| Crystal | Symmetry | Theory | Remark | ΔH_mix relative to ScRhFeCd (F-43m) and ScRhCoCd (F-43m) [meV/atom] |
|---|---|---|---|---|
| orthorhombic Sc3Rh3Fe2CoCd3 | Imm2 | optB86b-vdW | doubtful: it includes the strain energy of another functional's geometry | -6.130 |